First-principles data

Compound & Symmetry & System & Theory & Remark & Result & lab value \\
\hline
tetragonal KAcSn$_{2}$Se$_{4}$ & I4/mmm, #139 & - & PET-MAD-S 1.6 (machine-learned potential) & - & Γ-point frequency of the computational cell's topmost phonon branch 204.0 cm-1 & - \\
aluminium antimonide & - & +1.6% (110) biaxial strain & HSE & - & calculated minimum direct energy gap 1.875 eV & unstrained AlSb (zincblende, F-43m): smallest direct gap = 2.2 eV (300 K) \\
hexagonal Sc$_{3}$ZnIn$_{3}$Si$_{2}$ & P-62m, #189 & - & PET-OMAD-S (machine-learned potential) & without LO-TO splitting & highest Γ-point phonon frequency 289 cm-1 & - \\
rhombohedral Ra$_{2}$LaSbO$_{6}$ & R-3, #148 & under uniaxial strain of +0.75% in the [11-20] direction & PET-MAD-S 1.6 (machine-learned potential) & - & cell volume per atom 16.9 Å³/atom & - \\